Calculated properties

Mg2FeH6 [Fm-3m]
functional: r2SCAN with independent particles and r2SCAN's gap, where absorption reaches 1 per μm
optical absorption edge taken at α = 1 μm⁻¹: 3.47 eV